DFT results

According to HSE06, Ba2MgAlBO6 (No. 160) (remark: doubtful: it includes the strain energy of another functional's geometry) has a ΔE_mix vs. R-3m Ba2MgB2O6 and R-3m Ba2MgAl2O6 of 16.27 meV/atom.